Calculated properties

r2SCAN meta-GGA predicts that Fe6Al2O (space group Fm-3m) (remark: doubtful) has an E_f of -0.24 eV per atom.
r2SCAN meta-GGA gives CaRhCoP2 (space group I-4m2) (pressure: 12 GPa) a (V − V0)/V0 of -7.732 %.
HISS gives Ti4AlN3 MAX phase (+3.6% shear deformation between [1-100] and [11-20]) a total energy per atom referenced to zero strain of 7.877 meV per atom and a τ of 6.314 GPa.
DFT (PBEsol) gives La2Rh4CoAs3 (space group P-4m2) a total magnetic moment per atom of 0.21 μB per atom.
r2SCAN meta-GGA predicts that Ti4Ir2Co4NiPtAl4 (space group I-42m) (under uniaxial strain of -2% in the [001] direction) has a length of lattice vector a of 6.029 angstrom, a c-axis lattice parameter of 11.70 angstrom, a ρ_calc of 9.163 g/cm^3, a mean nearest-neighbour (NN) spacing of 2.560 angstrom, a minimum first-shell coordination distance d_min of Ni of 2.544 angstrom and a longest center-to-vertex distance in the Ni coordination polyhedron of 2.546 angstrom.
OFR2 gives ZrTaBSn (space group P3m1) a cell volume per atom of 17.4 A^3/atom.
r2SCAN meta-GGA gives Ti5Mo (space group P6/mmm) an E_f of 0.04 eV per atom.
SCAN gives CsSrCaO6Br (space group R3) (remark: doubtful: it includes the strain energy of another functional's geometry) an E_f of -1.46 eV per atom.